orthorhombic Zr6AlCrO2 (space group Amm2); LDA (remark: doubtful: it includes the strain energy of another functional's geometry); energy relative to the composition-weighted average of Zr3AlO and Zr3CrO in their Cmcm forms: 7.471 meV/atom